| formula | space group | system | theory | remark | result |
|---|---|---|---|---|---|
| dissociative ionization of gaseous MoO2HCl into Mo(O)HCl + O⁺ + 2 e⁻ by electron impact | - | - | ωB97M-V//ωB97X-D3(BJ) | not checked against measurements | thermochemical threshold at 0 K 19.81 eV |
| clean Ru(0001) surface | - | O atom (in O2Ru; bonded to Ru, and to Ru of the surface) of reacted RuO4 (split into O2Ru (on Ru) and 2 × O (on Ru)), at a coverage of 0.99/nm² | r2SCAN ΔSCF on r2SCAN+rVV10 geometries | not checked against measurements; other products may be lower | O 1s binding energy shift relative to O bonded to Ru in gas-phase RuO4 (work function of the adsorbate-free surface added) -4.65 eV; initial-state part of BE(O 1s) + Φ(adsorbate-free surface) − BE(1s of Ru-bonded O in RuO4 gas) -1.28 eV; final-state contribution to the O 1s core-level shift relative to O bonded to Ru in gas-phase RuO4, with the work function of the adsorbate-free surface added -3.37 eV |
| amorphous In-Ga-Zn oxide (In:Ga:Zn = 1:3:6) | - | H atom (neighbours In at 2.04 Å (which has 5 O), In at 2.05 Å (5 O); nearest O at 2.49 and 2.53 Å) at an O vacancy holding one H (charge +1; as H on metal; the missing O was bonded to 2 In, 1 Ga and 1 Zn; nearest metals In at 1.8 Å, Zn at 2.2 Å, Ga at 2.2 Å, In at 2.5 Å and Zn at 3.4 Å) | r2SCAN | such values missed their lab check, which had only other elements; a learned potential made the glass; includes a lasting rearrangement of the glass; the sign means little, as η is near 1 | nuclear quadrupole coupling constant C_Q of ²H 0.025 MHz; electric-field-gradient (EFG) asymmetry η 0.90 |
| InGaZnO4 (amorphous, low density, 5.24 g/cm³) | - | H atom (neighbours Zn at 1.69 Å (which has 4 O), In at 2.18 Å (5 O); nearest O at 2.27 and 2.44 Å) with the most spin in its sphere at interstitial H (charge 0; as H on metal; nearest metals Zn at 1.7 Å, In at 2.2 Å, Zn at 2.5 Å, Ga at 2.8 Å and In at 3.1 Å) | r2SCAN | a learned potential made the glass; the structure isn't a minimum in HSE06; this form is never the stable one in HSE06 | site-projected s spin magnetisation (PAW sphere) 0.183 electrons |
| polar orthorhombic HfO2 (space group 29) with cation-site Er at 6.25% and compensating O vacancies on 1.56% of the O sublattice | - | (111) layer strained biaxially by 0%, random alloy modelled by a single Hf30Er2O63 SQS, no domain walls, long axis as 1 and polarization direction as 3, fluorite taken as the nonpolar reference | r2SCAN | not checked against measurements | effective thin-film piezoelectric coefficient d33,f (substrate-clamped, along the surface normal) -1.86 pm/V |
| H-saturated Si(001)-(2×1) surface | - | reaction Ga(CH3)3(g) + H* → Ga(CH3)2* + CH4(g) (exchange with a surface group; the two bonds swap partners) at a surface Si atom, in-plane supercell area of 2.36 nm² | r2SCAN+rVV10 | - | change in outward dipole moment per cell from the initial surface to the transition state 0.23 e Å; net charge on the reacting Si atom from Hirshfeld population analysis of the transition state 0.01 e; net charge on the reacting H atom from Hirshfeld population analysis of the transition state 0.00 e; net charge on the reacting Ga atom from Hirshfeld population analysis of the transition state 0.36 e; net charge on the reacting C atom from Hirshfeld population analysis of the transition state -0.18 e; Δμ_z per cell (z outward, surface after the step minus surface before, any gaseous product removed) 0.18 e Å |
| clean Si-Co-Si trilayer-terminated CoSi2(111) | - | Cl atom (in Cl2Si; bonded to Si; one of 2 alike) of reacted SiHCl3 (split into Cl2Si (on Co and Si), H (on Si) and Cl (on Co and Si)), at a coverage of 0.91/nm² | r2SCAN on r2SCAN+rVV10 geometries | other products may be lower | Cl Bader charge (ground state) -0.73 e; Bader charge on Cl in the core-hole state, including the charge of the hole -0.05 e; number of electrons gained by the adsorbate on core-hole formation from Bader analysis, which overestimates the charge transfer 0.62; full span of initial-state Cl 2p3/2 XPS shifts within the set of like atoms (highest − lowest) 0.09 eV |
| 2-atom iridium cluster on the bare (0001) face of β-Si3N4 | - | adsorption only, no surface reaction | rev-vdW-DF2 | the same calculation in r2SCAN+rVV10 missed its lab check; the surface is metastable, as it has a lower form | energy of the heaped or upright form less the flat-lying form 4.23 eV |
| water interstitial (H2O or 2 OH) in amorphous In-Ga-Zn oxide of atomic ratio In:Ga:Zn = 1:1:4 | - | at a site beside a void where it rests at charge 0 as two hydroxyls, with O bonded to In at 2.12 Å, In at 2.23 Å, and O bonded to Zn at 1.97 Å, In at 2.20 Å, Zn at 2.43 Å | HISS | a learned potential made the glass; not checked against measurements, and a related check on crystals missed; one site in one model; includes a lasting rearrangement of the glass | E(2 OH) − E(intact molecule) -0.77 eV |
| Y-substituted wurtzite AlN (33.3% cation-site substitution) | - | zero stress, one Al32Y16N48 special quasirandom structure (SQS) | r2SCAN+rVV10 | - | mean Born effective charge of aluminum at right angles to the c axis 2.62 e; mean Born dynamical charge of Al along [0001] or [001] (c axis) 2.72 e; mean Born effective charge of yttrium at right angles to the c axis 3.19 e; mean Born dynamical charge of Y along [0001] or [001] (c axis) 3.35 e; mean Born effective charge of nitrogen at right angles to the c axis -2.81 e; mean Born dynamical charge of N along [0001] or [001] (c axis) -2.93 e |
| Ruddlesden-Popper phase Sr3Ti2O7 with 2 Hf substituted for Ti in a cell of 2 formula units | - | lowest arrangement found, stress-free, space group Cc, the ideal Ruddlesden-Popper cell's axes a ≤ b | r2SCAN+rVV10 | not checked against measurements; the cell is polar, so this may be a frozen ferroelectric's response; includes local shifts around the defects | polarization P from ionic displacements and formal charges 5.8 μC/cm2 |
| single gas-phase pair of neutral Co and La atoms | - | lowest-energy electronic state found | scalar-relativistic r2SCAN | - | highest occupied orbital eigenvalue ε_H at 0.3 Å -2.09 eV; highest occupied orbital eigenvalue ε_H at 0.35 Å -6.37 eV; highest occupied orbital eigenvalue ε_H at 0.4 Å -2.63 eV; highest occupied orbital eigenvalue ε_H at 0.45 Å -3.00 eV; highest occupied orbital eigenvalue ε_H at 0.5 Å -3.15 eV; highest occupied orbital eigenvalue ε_H at 0.6 Å -3.25 eV |
| gaseous AlMe(OH)2⁻ | - | doublet, anion of: dihydroxo(methyl)aluminium | ωB97X-D3(BJ) | the ion is at best metastable | lowest Hirshfeld spin population among the hydroxide ligands 0.05; highest Hirshfeld fragment spin population among the hydroxido ligands 0.09 |
| Sn-doped InGaZnO4 (R3m, 6.25% of Ga sites, 7.7×10²⁰ cm⁻³) | - | host crystal with unmixed Ga and Zn layers at its undoped r2SCAN lattice constants, regularly spaced neutral dopants, without spin-orbit effects | r2SCAN | the same calculation in HSE06 missed its lab check | Fermi energy referenced to the VBM 2.631 eV; optical band gap widening 0.890 eV; electron optical mass 0.390 m₀; ω_p (unscreened) 1.65 eV |
| gas-phase addition MoO2(acac)2 + H2 → MoH(O)(acac)2(OH) | - | acac: acetylacetonate | ωB97M-V//ωB97X-D3(BJ) | - | Eckart tunneling coefficient of the highest-lying transition state at 100 °C 14; Eckart tunneling coefficient of the highest-lying transition state at 200 °C 3.8; Eckart tunneling coefficient of the highest-lying transition state at 300 °C 2.3; Eckart tunneling coefficient of the highest-lying transition state at 400 °C 1.8 |
| a-InGaO (In:Ga = 2:1) | - | O atom (bonded to 4 In; 3.17 Å from the defect) at an O vacancy (charge +2; the missing O was bonded to 3 In and 1 Ga; nearest metals In at 2.1 Å, Ga at 2.1 Å, In at 2.4 Å, In at 2.7 Å and Ga at 3.1 Å) | r2SCAN | not checked against measurements; a learned potential made the glass; without the cell's charged background, about 0.2 eV higher per unit of positive charge; with the core hole its sign may differ | initial-state O 1s binding energy relative to the average for oxygen in the defect-free film 0.41 eV; O 1s binding energy shift in the initial-state approximation, relative to the same atom without the defect 0.28 eV |
| SiH2(NHtBu)2 adsorbed on bare Mo(110) | - | molecular adsorption, coverage 0.65 nm⁻² | r2SCAN+rVV10 | this method missed its lab check; at best metastable, as a reacted form is lower in r2SCAN+rVV10 | binding energy to the surface (negative if bound) -3.77 eV |
| MoSi2(110) surface step C2H4(a) → CH2CH(a) + H(a) (tetragonal phase, Mo/Si-terminated) | - | - | RPBE//rev-vdW-DF2 | not checked against measurements | reaction energy for separately adsorbed reactants and products 0.15 eV |
| bare W(110) surface | - | ordered monolayer of the carboxylic acid C3H6O2 (R-COOH → RCOO* + ½ H2, R = ethyl), 1-molecule cell, 3.54 molecules/nm² | rev-vdW-DF2 | a carboxylate has bent over, and binds through its carbon too | mean number of surface anchoring bonds 6 per molecule; average adsorbate–substrate bond length d(O–W) 2.19 Å; average adsorbate–substrate bond length d(C–W) 2.43 Å |
| Cu monomer at an A step (square microfacet) on Rh(111) | - | - | RPBE | the same calculation in r2SCAN+rVV10 missed its lab check on metal adatoms | adsorption energy at the step foot, relative to the free atom (negative = bound) -3.253 eV |
| short-circuited Cu(111)/ZrO2(111)/Cu(111) capacitor with the film in the ferroelectric Pca2_1 phase | - | 6 cation planes thick, fcc Cu strained to fit the film, abrupt single-domain model, polarization counted from cubic fluorite, planes counted from the interface that the polarization points away from | r2SCAN+rVV10 | not checked against measurements; the electrode is strained by up to 5.3% | out-of-plane polar off-centering of cations relative to anions in cation plane 1 0.14 Å; out-of-plane polar off-centering of cations relative to anions in cation plane 2 0.16 Å; out-of-plane polar off-centering of cations relative to anions in cation plane 3 0.16 Å; out-of-plane polar off-centering of cations relative to anions in cation plane 4 0.16 Å; out-of-plane polar off-centering of cations relative to anions in cation plane 5 0.16 Å; out-of-plane polar off-centering of cations relative to anions in cation plane 6 0.20 Å |
| rutile TiO2 supercell (8 formula units) containing 1 oxygen vacancy and 2 Al substituting for Ti | - | pseudomorphic (101) film on RuO2, lowest-energy arrangement identified, space group P1, parent rutile axes, single-domain constant-strain response at 0 K | LDA | the same calculation in r2SCAN+rVV10 missed its lab check; undoped rutile TiO2 comes out much too soft | lowest principal static k-value 27.7; second-largest eigenvalue of the total (electronic + ionic) dielectric tensor 37.2; largest principal static dielectric constant 66.6 |
| the aqueous cleavage of the Si-O bond of Si(OH)2F-OH by HF | - | 3 further explicit waters, etchant at 1 mol/L, associative path | r2SCAN-D4/SMD//B3LYP-D4 | this method missed its lab check | ΔG(separated reactants → reactant complex) at 25 °C 7.4 kJ/mol; free energy of activation from the separated reactants to the first transition state at 25 °C (Si–F bond formation with 2 hydrogen transfers) 32.2 kJ/mol; ΔG of the first intermediate (adduct) vs. separated reactants at 25 °C 15.7 kJ/mol; Gibbs free energy of the second intermediate (adduct) relative to the separated reactants at 25 °C 10.7 kJ/mol; Gibbs energy ΔG of the Si–O bond-breaking transition state TS3 at 25 °C referenced to infinitely separated reactants 18.9 kJ/mol; G_rel of the product complex (25 °C, reference: infinitely separated reactants) -5.3 kJ/mol |
| Al (aluminum) | Fm-3m | defect pair of ruthenium and off-center fluorine, each replacing one aluminum atom,, 3.42 Å pair in a 108-site cell, parent sites 2.82 Å apart, 1 host atom common to both first shells, F–Al coordination number 3 | PBEsol on rescaled r2SCAN geometries | the same calculation in r2SCAN missed its lab check on indium's pairs in Cu and Ag; takes r2SCAN's k-mesh correction, which is too large for this functional; may include binding to the vacancy beside F; may not be converged with the k-mesh | E_bind (> 0 attractive, < 0 repulsive) 0.060 eV |
| the gas-phase ion-pair formation e⁻ + TaF4(SMe) → TaF3(SMe)⁺ + F⁻ + e⁻ | - | - | B2GP-PLYP-D3(BJ)//ωB97X-D3(BJ) | not checked against measurements | thermochemical threshold at 0 K 9.52 eV |
| amorphous In-Ga-Zn-O (In:Ga:Zn = 1:3:2) | - | Ga atom (bonded to 4 O; 2.62 Å from the defect) at interstitial H (charge -1; as H on metal; nearest metals Ga at 1.6 Å, Zn at 2.0 Å, Ga at 2.6 Å, Ga at 2.9 Å and Ga at 3.0 Å) | r2SCAN | not checked against measurements; a learned potential made the glass; usually not the lowest form at this charge; without the cell's charged background, about 0.2 eV higher per unit of positive charge; with the core hole its sign may differ | initial-state Ga 1s binding energy relative to the average for gallium in the defect-free film -0.04 eV; Ga 1s binding energy shift in the initial-state approximation, relative to the same atom without the defect 0.09 eV |
| the reaction CHNH* → HCN* + H* on Si-terminated NbSi2(10-12) | - | - | rev-vdW-DF2 | the surface itself rearranges | r(N···H) of the scissile bond in the transition structure 1.48 Å; absolute value of the transition-state imaginary frequency, frozen slab 1288 cm⁻¹; net charge on the adsorbate at the saddle point (Bader partitioning) -1.58 e; zero-point vibrational energy correction to the forward reaction barrier -0.22 eV |
| OH/H-terminated Ge(100)-(2×1) (one of each per dimer, all OH on the same side of the dimer row) | - | band of the C-H stretch of CH2 bonded to C and N (mixed with the symmetric C-H stretch of CH3 bonded to N; the lower in wavenumber of 2 such; one mode per cell) at the reacting site after the step O-H* + Hf(NEtMe)4 → O-Hf(NEtMe)3* + HNEtMe, in-plane cell area of 1.3 nm² | PBEsol | the product may have lower forms | wave number (harmonic) 2866 cm⁻¹ |
| an adlayer of atomic I on Si-terminated ZrSi2(021) (axes c < a < b) | - | 0.92 nm² cell | rev-vdW-DF2 | not checked against measurements; the surface itself rearranges; at best metastable in rev-vdW-DF2 | E_form per adsorbate (mean, 7.6 nm⁻², I2(g) reference) -1.28 eV |
| dissociative attachment process e + RuI3 → I⁻ + RuI2 in the gas phase | - | - | ωB97M-V//ωB97X-D3(BJ) | not checked against measurements | thermochemical threshold at 0 K -1.57 eV |
| gas-phase fragmentation of the HfF(NH2)⁻ anion to F⁻ and neutral Hf(NH2) | - | - | ωB97M-V//ωB97X-D3(BJ) | not checked against measurements | dissociation energy at 0 K 3.85 eV |
| amorphous SiO2 with 4.1 OH per nm² | - | reaction [C2H3O2]* + Ru(acac)3 → acac* + [C2H3O2]Ru(acac)2 (Ru(acac)3 = tris(acetylacetonato)ruthenium) at a full inhibitor layer of acetic acid (bound by AcOH + OH* → C2H3O2* + H2O; 3.4 per nm²), 1.45 nm² cell, gas at 10 Pa | transition-state theory on r2SCAN+rVV10 | not checked against measurements; crowded by its periodic images; from a constrained structure, not a true saddle; one patch of a glass that a learned potential made; the slab has a lower form; with estimated vibrations | log10 of the first-order pre-exponential factor for reaction of the adsorbed species in s⁻¹ at 250 °C 10.5; base-10 logarithm of the unimolecular rate constant from the adsorbed state in s⁻¹ at 250 °C -12.6 |